Calculated properties

Compound	Symmetry	Method	Result	experiment
CdZnTeSe	R3m	Boltzmann equation in r²SCAN	relative coherence contribution to the lattice thermal conductivity at room temperature (BTE, r2SCAN) 1.05 %; ratio of maximum to minimum directional lattice thermal conductivity at room temperature from the Boltzmann transport equation with the r2SCAN functional 1.13; minimum principal component of κ_ph(300 K) from the BTE at the r²SCAN level 6.41 W m-1 K-1; ⟨Γ/ω⟩ (phonon BTE, r2SCAN, 300 K) 1.76 %; orientationally averaged κ_lat at room temperature from r2SCAN 6.97 W m-1 K-1	-
SmBiTe3	R3m	Boltzmann equation in r²SCAN+D4	relative coherence contribution to the lattice thermal conductivity at room temperature (BTE, r2SCAN) 2.48 %; BTE-calculated mean phonon thermal conductivity κ_ph at room temperature using the r²SCAN functional 1.88 W m-1 K-1; r2SCAN+vdW average phonon linewidth-to-frequency ratio at room temperature 1.7 %; minimum over directions of the lattice thermal conductivity (LTC) at room temperature using r²SCAN with a dispersion correction 0.68 W m-1 K-1; ratio of maximum to minimum directional lattice thermal conductivity at room temperature from the Boltzmann transport equation with the r2SCAN functional 3.65	-
chalcopyrite cadmium tin diphosphide	-	Boltzmann equation in r²SCAN+rVV10	relative coherence contribution to the lattice thermal conductivity at room temperature (BTE, r2SCAN) 1.00 %; ratio of maximum to minimum directional lattice thermal conductivity at room temperature from the Boltzmann transport equation with the r2SCAN functional 1.02; minimum principal component of κ_ph(300 K) from the BTE at the r²SCAN level 16.57 W m-1 K-1; r2SCAN+vdW average phonon linewidth-to-frequency ratio at room temperature 0.5 %; BTE-calculated mean phonon thermal conductivity κ_ph at room temperature using the r²SCAN functional 16.69 W m-1 K-1	thermal conductivity 14 W/(m K) (chalcopyrite, 300 K)
aluminum orthoarsenate	P3_121	Boltzmann equation in r²SCAN+rVV10	relative coherence contribution to the lattice thermal conductivity at room temperature (BTE, r2SCAN) 7.66 %; ratio of maximum to minimum directional lattice thermal conductivity at room temperature from the Boltzmann transport equation with the r2SCAN functional 1.99; minimum principal component of κ_ph(300 K) from the BTE at the r²SCAN level 4.05 W m-1 K-1; ⟨Γ/ω⟩ (phonon BTE, r2SCAN, 300 K) 1.63 %; average κ_lat (r2SCAN+vdW, 300 K) 5.4 W m-1 K-1	-
Sc2SeS2	Immm	Boltzmann equation in r²SCAN	relative coherence contribution to the lattice thermal conductivity at room temperature (BTE, r2SCAN) 1.46 %; ratio of maximum to minimum directional lattice thermal conductivity at room temperature from the Boltzmann transport equation with the r2SCAN functional 1.68; minimum principal component of κ_ph(300 K) from the BTE at the r²SCAN level 7.47 W m-1 K-1; ⟨Γ/ω⟩ (phonon BTE, r2SCAN, 300 K) 1.35 %; orientationally averaged κ_lat at room temperature from r2SCAN 9.9 W m-1 K-1	-
La3GaSe6	Cmc2_1	Boltzmann equation in r²SCAN	relative coherence contribution to the lattice thermal conductivity at room temperature (BTE, r2SCAN) 8.49 %; κ_ph anisotropy (most conductive over least conductive direction) at room temperature in r2SCAN 1.32; lowest directional κ_L at room temperature (r2SCAN) 1.64 W m-1 K-1; mean phonon Γ/ω (r2SCAN, 300 K) 1.4 %; BTE-calculated mean phonon thermal conductivity κ_ph at room temperature using the r²SCAN functional 1.92 W m-1 K-1	-
wolframite-type MgWO4	P2/c	Boltzmann equation in r²SCAN	relative coherence contribution to the lattice thermal conductivity at room temperature (BTE, r2SCAN) 4.55 %; ratio of maximum to minimum directional lattice thermal conductivity at room temperature from the Boltzmann transport equation with the r2SCAN functional 1.95; lowest directional κ_L at room temperature (r2SCAN) 5.27 W m-1 K-1; ⟨Γ/ω⟩ (phonon BTE, r2SCAN, 300 K) 1.60 %; BTE-calculated mean phonon thermal conductivity κ_ph at room temperature using the r²SCAN functional 7.44 W m-1 K-1	-
germanium(II) telluride	Pnma	Boltzmann equation in r²SCAN+D4	relative coherence contribution to the lattice thermal conductivity at room temperature (BTE, r2SCAN) 2.02 %; BTE-calculated mean phonon thermal conductivity κ_ph at room temperature using the r²SCAN functional 3.02 W m-1 K-1; r2SCAN+vdW average phonon linewidth-to-frequency ratio at room temperature 1.1 %; minimum principal component of κ_ph(300 K) from the BTE at the r²SCAN level 0.87 W m-1 K-1; κ_L,max/κ_L,min (r2SCAN+vdW, 300 K) 6.8	GeTe (R3m): thermal conductivity 8 W/(m K) (300 K)